Calculations on a (101)-oriented Ag2GaBS4 surface [I-4] (S-terminated, with B beneath, from the bulk band edges) with HSE yield an EA of 3.78 eV.
Calculations on the O self-interstitial in GaVO4 [C2/m] with r2SCAN with HSE06 band edges yield a ZPL of the conduction-band-to-defect transition (initial charge state +1) of 2.11 eV, a relaxation energy E_rel (electron capture, initial charge +1) of 1.24 eV, a mean energy of the phonons coupled to electron capture by a center of charge +1 of 77 meV, a lower bound on the HR factor for electron capture at charge +1 of 16.0, a classical electron capture barrier for charge state +1 of 0.15 eV and an emission peak energy for radiative electron capture in charge state +1 of 0.87 eV.
With HSE, we obtain for a (001)-oriented ordered Ta0.5Nb0.5O2 surface [C2/m] (O-terminated, with Ta beneath, from the bulk band edges) an EA of 4.89 eV.
With r2SCAN+rVV10, we obtain for a (001)-oriented Cs(NH3)OH surface [P21/c] (terminated by H (out of CsH2), with H, N, half a layer of H, N, H, Cs, half a layer of H, H, CsH (out of CsH2) and H beneath) a change in distance of the outermost H atoms from the slab midplane on relaxation of 0.17 Å.
Calculations on the (010) surface of Cu2ZnSiTe2Se2 [Fmm2] (ending in half a plane of Cu2Te2 over ZnSiSe2, from the bulk band edges) with r²SCAN yield an ionisation energy of 4.95 eV.
Calculations on a (100)-oriented AgHg2BS4 surface [Pmn21] (AgBS2-terminated, with S beneath, from the bulk band edges) with r²SCAN yield an ionisation energy of 5.93 eV.
With r²SCAN, we obtain for a (01-12)-oriented BaAl2Sb2O7 surface [R32] (SbO-terminated, with O beneath, from the bulk band edges) an ionisation energy of 6.13 eV.
With r²SCAN, we obtain for a (10-10)-oriented Sc6NiTe2 surface [P-62m] (Sc-terminated, with Te beneath) a γ_surf of 0.83 J/m^2.